Calculated properties

monoclinic niobium nickel germanide (Nb2NiGe) in P21/m, monoclinic by r2SCAN -> magnetic moment per atom 0.11 Bohr magnetons per atom
cubic yttrium manganese selenide (Y2MnSe4) in Fd-3m, cubic by r2SCAN+rVV10 -> magnetic moment per atom 0.00 Bohr magnetons per atom
tetragonal lanthanum tin telluride (La8Sn5Te) in I-4, tetragonal by r2SCAN -> magnetic moment per atom 0.13 Bohr magnetons per atom
tetragonal ZrRh5Al4 intermetallic in P4/mmm, tetragonal by r2SCAN -> magnetic moment per atom 0.00 Bohr magnetons per atom
Li2PbMnI6 in R3 by r2SCAN+U+rVV10 -> magnetic moment per atom 0.00 Bohr magnetons per atom
YAcNpO6 in P-31c by r2SCAN -> magnetic moment per atom 0.11 Bohr magnetons per atom
cubic radium plutonium titanium oxide (Ra2PuTiO6) in Fm-3m, cubic by r2SCAN -> magnetic moment per atom 0.00 Bohr magnetons per atom
tetragonal copper ruthenium oxide (CuRu2O6) in P42/mnm, tetragonal by r2SCAN+U -> magnetic moment per atom 0.05 Bohr magnetons per atom